Simulation summary

Calculations on Li2ThGeSe2S2 (P2/m) with DFT-r2SCAN (remark: doubtful: the cell and its end members may not have kept one structure) yield an E_mix (ref. Li2ThGeSe4 and Li2ThGeS4, both P2/m) of 27.63 meV per atom.
Calculations on Li2ThGeSe3S (Pm) with DFT-r2SCAN (remark: doubtful: the cell and its end members may not have kept one structure) yield an E_mix (ref. Li2ThGeSe4 and Li2ThGeS4, both P2/m) of -9.348 meV per atom.